Simulation summary

a free-standing (101) film of 6 cation layers cut from tetragonal (P42/nmc) HfO2, indexed on a 3.6 × 3.6 × 5.2 Å cell, with 2 H2O taken up on each face, doped with 2 Al for Hf and 1 O vacancy per 45 Å² cell, dopants in the outermost cation layer at the face with the lower vacuum level before doping by LDA on r²SCAN+rVV10 geometries (remark: not checked against measurements; includes the doped film's leaving its phase) => solution energy (taking up corundum and giving off monoclinic HfO2) 0.315 eV per Al